According to DFT-PBEsol, the NbOI₂ monolayer (NbOI₂ structure type) (+2% uniaxial strain along the halogen-bridged direction with the perpendicular axis clamped, polar-start relaxation) (remark: not checked against measurements) has a 2D stress along the metal-oxygen chain axis (positive if tensile) of 0.12 N/m and a 2D stress along the halogen-bridged axis (positive if tensile) of 1.26 N/m.